Formula; Symmetry; Case; Functional; Remark; Result
trigonal silica (SiO2); P3121, #152; brittle cleavage parallel to the (10-11) crystallographic plane, α-quartz-type, non-planar cleavage with the two halves interpenetrating by 0.76 Å, each oxygen-terminated; r²SCAN; "the electronic state may change as the cut opens; this cut was chosen for its relaxed work, and a flat one may break fewer bonds; the indices depend on the axes' setting, which may be turned 180° about c from the usual one"; "cohesive stress at a rigid separation of 0.15 Å 27.1 GPa; cohesive stress at a rigid separation of 0.3 Å 40.6 GPa; cohesive stress at a rigid separation of 0.45 Å 45.7 GPa; cohesive stress at a rigid separation of 0.53 Å 46.3 GPa; cohesive stress at a rigid separation of 0.6 Å 45.9 GPa; cohesive stress at a rigid separation of 0.8 Å 42.1 GPa"
splitting of a free SnH(NH2)3 molecule into neutral Sn(NH2)3 and H fragments; -; -; ωB97M-V//ωB97X-D3(BJ); not checked against measurements; dissociation energy at 0 K 2.99 eV
low-density amorphous InGaZnO4 (5.24 g/cm³); -; "H atom (neighbours Ga at 1.59 Å (which has 4 O); nearest O at 2.83 and 2.85 Å) at an O vacancy holding one H (charge 0; as H on metal; the missing O was bonded to 2 Ga and 1 Zn; nearest metals Ga at 1.8 Å, Ga at 2.0 Å, Zn at 2.3 Å, In at 3.4 Å and In at 3.9 Å)"; r²SCAN; "not checked against measurements; a learned potential made the glass; it may ionize in a larger cell; this form is never the stable one in HSE06"; "¹H isotropic hyperfine coupling constant 67.3 MHz; ¹H hyperfine coupling tensor principal component (smallest in magnitude) 60.6 MHz; intermediate-magnitude principal value of the ¹H hyperfine tensor 62.2 MHz; strongest principal hyperfine coupling to the hydrogen-1 nucleus 79.0 MHz"
Ge–Te oxidation by Br2(aq) in GeTe modeled as the GeH2(OH)-TeGeH3 cluster; -; 3 additional explicit water molecules, 1 M etchant, stepwise oxidation; PBE0-D3(BJ)/SMD//B3LYP-D4; "this method missed its lab check; in ωB97M-V/SMD it lies below a neighboring minimum, so is no barrier from that side"; free energy of the Te–Br bond-forming transition state TS1 relative to the isolated reactants at 25 °C 23.0 kJ/mol